According to RPBE//r2SCAN+rVV10, the reaction Ru(acac)3 → Ru(acac)2* + acac* (Ru(acac)3 = tris(acetylacetonato)ruthenium) on pristine Cu(111) (1.48 nm² supercell) (remark: r2SCAN+rVV10 missed its lab check on barriers; a lower, reacted state exists; the saddle may be that of another motion) has a transition-state energy relative to the adsorbed state of 0.56 eV.

According to transition-state theory on optB88-vdW//r2SCAN+rVV10, the reaction Ru(dmbd)(CO)3 → Ru(dmbd)(CO)2* + CO (Ru(dmbd)(CO)3 = tricarbonyl(2,3-dimethylbutadiene)ruthenium) on β-Si3N4(0001) with Si-H and NH surface densities of 6.0 and 6.0 nm⁻² (supercell area 1.50 nm², p_gas = 10 Pa) (remark: r2SCAN+rVV10 missed its lab check on sticking probabilities) has a log10 of the site-normalized net reaction rate in s⁻¹ at 150 °C, with competing channels neglected of -17.8, a log10 of the site-normalized net reaction rate in s⁻¹ at 250 °C, with competing channels neglected of -14.4, a log10 of the site-normalized net reaction rate in s⁻¹ at 350 °C, with competing channels neglected of -12.1 and a log10 of the site-normalized net reaction rate in s⁻¹ at 450 °C, with competing channels neglected of -10.3.

At the transition-state theory on optB88-vdW//r2SCAN+rVV10 level, the reaction O-H* + HfCl4 → O-HfCl3* + HCl at a full inhibitor layer of (dimethylamino)trimethylsilane (bound by SiMe3(NMe2) + H* → SiC3H9* + C2H7N; 3.1 per nm²) on hydroxylated m-HfO2(-111) (2.3 terminal OH/nm², 2.3 bridging OH/nm²) (supercell area 1.31 nm², p_gas = 10 Pa) (remark: not checked against measurements; a higher saddle may lie on the way; an unconfirmed saddle; with estimated vibrations) shows a log10[k(250 °C)/s⁻¹] for the adsorbed precursor state reacting of -17.7.

According to transition-state theory on r2SCAN+rVV10, the reaction [C2H3O2]* + Mo(CO)6 → [C2H3O2]Mo(CO)5* + CO at a full inhibitor layer of acetic acid (bound by AcOH → C2H3O2* + ½ H2; 5.6 per nm²), less one molecule per cell, on bare TiN(100) surface (supercell area 1.78 nm², p_gas = 10 Pa) (remark: not checked against measurements; an upper limit; with estimated vibrations) has an E_a(from adsorbed state, 250 °C) in the Arrhenius rate law of 1.53 eV, a log10 of the first-order pre-exponential factor for reaction of the adsorbed species in s⁻¹ at 250 °C of 13.1, a log10[k(250 °C)/s⁻¹] for the adsorbed precursor state reacting of -1.6 and a log10 of the reaction probability per impingement at T = 250 °C of -11.9.